[HSE06+D3(BJ)] bismuthinite (Bi₂S₃), (100) biaxial strain, ε = -1.5%: calculated band-gap energy = 2.0 eV [lab value: unstrained Bi2S3 (Pnma): band gap = 1.3 eV (298 K)]
[GW (G₀W₀@r2SCAN)] ordered Ga₀.₅Al₀.₅Sb (space group P3m1, trigonal): calculated smallest direct gap = 1.043 eV
[DFT (r2SCAN)] VPt₂Al₄ (space group R-3m, rhombohedral) (remark: not the ground state): bulk elastic modulus = 159 GPa
[r2SCAN+rVV10] Ta₂WVO₈ (space group P3m1, trigonal) (remark: doubtful: the cells may be in different spin or electronic states, so their differences needn't come from the stated change): density of states N(E) averaged over approximately EF ± 0.4 eV = 0.327 states/eV per atom, spin polarization near the Fermi level = -17.11 %
[hybrid DFT (HSE06)] Ag2HgGeSe2Te2 (space group Ama2) (remark: doubtful: it includes the strain energy of another functional's geometry): energy per atom referenced to the Fmm2 atomic arrangement = 86.55 meV per atom
[hybrid DFT (HSE06)] K4WO5 (space group I4), +2% biaxial strain in the (110) plane, other dimensions held: nearest-neighbor distance averaged over all atoms = 2.165 Å, d_min(W–first shell) = 1.794 Å, first-shell W bond distance (max.) = 1.895 Å
[DFT (PBEsol)] CoAgInBi (space group Pmn2₁, orthorhombic): ΔHf = 0.2 eV per atom
[PET-MAD-S 1.6 (machine-learned potential)] V₂WSiGe₅ (space group P1, triclinic), ε = -3.6% along [010], all other strain components zero: strain energy per atom = 19.71 meV per atom, axial stress under uniaxial loading (tensile positive) = -13.17 GPa
[HSE12s] Ti₄O₅ (space group I4/m, tetragonal), (001) biaxial strain, ε = -2%: V/N = 10 Å3/atom
[hybrid DFT (HSE06)] Mn4Fe5Si3 (space group Imm2): density of states N(E) averaged over approximately EF ± 0.4 eV = 0.327 states/eV per atom, spin polarization near the Fermi level = -18.60 %, maximum site-projected spin moment = 3.745 Bohr magnetons
[DFT (r2SCAN)] BaSrAgBi (space group F-43m, cubic), (111) biaxial strain, ε = +1%: V/N = 35 Å3/atom
[MACE-MPA-0 (machine-learned potential)] C₁₀H₈I₂N₂Ni (space group C2/c, monoclinic) (remark: doubtful: it includes the strain energy of another functional's geometry): ΔHf = -0.1 eV per atom
[hybrid DFT (HSE06)] PbZn₃SSe₃ (space group Pmm2, orthorhombic), +1.5% uniaxial deformation along [010]: first-shell Zn bond distance (max.) = 2.712 Å
[PET-OMat-S (machine-learned potential)] La2Fe2SiGe3 (space group P1): ΔHf = -0.6 eV per atom
[DFT (PBEsol)] α-Bi2SeO5 (space group Aem2): calculated band-gap energy = 2.8 eV
[DFT (PBEsol)] Cs₄BiPO₅ (space group Cm, monoclinic) (remark: without LO-TO splitting): maximum zone-center phonon frequency (no LO-TO splitting) = 874 1/cm
[DFT (r2SCAN)] WCu3 (space group Pmmn), on the lattice of TiCu3: power reflection coefficient at 589 nm = 53.24 %, n(589 nm) = 3.601, extinction coefficient at 589 nm = 3.104, n(193 nm) = 1.304, extinction coefficient at 193 nm = 1.937
[DFT (r2SCAN)] Sr₂TiRuO₆ (space group P4/mmm, tetragonal), P4/mmm-type order, 67% pairs of dissimilar atoms: theoretical density = 5.839 g/cm^3, nearest-neighbor distance averaged over all atoms = 2.101 Å
[SevenNet-0 (machine-learned potential)] LaEuAg₂Cu₂Ge₄ (space group C222, orthorhombic): Hill-averaged shear modulus GH = 23.93 GPa, VRH-averaged elastic modulus E = 65.08 GPa, Poisson's ratio (Hill) = 0.360, polycrystalline longitudinal sound velocity = 3.759 km s⁻¹, polycrystalline transverse sound velocity = 1.759 km s⁻¹, θD from elastic constants = 217.8 K
[DFT (r2SCAN)] AgCuAl₂Se₄ (space group I-42m, tetragonal): calculated band-gap energy = 1.1 eV
[DFT (LDA)] MgZrCoIn (space group F-43m, cubic), at the lattice parameters of MgZrIrIn (remark: doubtful): total magnetic moment per atom = 0.0 μB/atom
[EAM (force field)] Fe2Pd2Ni3 (space group C2/m): bulk elastic modulus = 150 GPa
[DFT (PBEsol)] Fe7Ni (space group I4/mmm): V/N = 11 Å3/atom
[CHGNet 0.3.0 (machine-learned potential)] GeSi₅ (space group P-3m1, trigonal), +2% uniaxial deformation along [0001]: strain energy per atom = 2.074 meV per atom, axial stress under uniaxial loading (tensile positive) = 1.357 GPa
[DFT (PBEsol)] MnCo₂In₃ (space group P4/mmm, tetragonal): total magnetic moment per atom = 0.4 μB/atom
[rev-vdW-DF2] AsS₃F (space group Pc, monoclinic), at the lattice parameters of PS₃F: electron effective mass m* = 0.55 m_e
[rVV10] C₇H₅F₂NO (space group P2₁, monoclinic), P = 2 GPa (remark: without LO-TO splitting): maximum zone-center phonon frequency (no LO-TO splitting) = 3190 1/cm
[PET-OMat-S (machine-learned potential)] Fe2Se3 (space group R-3): lowest zone-center optical phonon frequency (negative if imaginary) = 32.51 1/cm
[DFT (PBEsol)] pyrochlore Bi₂Sn₂O₇, (110) biaxial strain, ε = +2%: V/N = 14 Å3/atom
[SCAN0] MgSn₂I₆ (space group C2/m, monoclinic): calculated band-gap energy = 3.5 eV
[DFT (LDA)] rock-salt NaCl (space group Fm-3m, cubic), +2.25% biaxial strain in (110), no Poisson relaxation: electron effective mass m* = 0.38 m_e
[DFT (r2SCAN)] UBi₂O₆ (space group P-3m1, trigonal): static relative permittivity = 46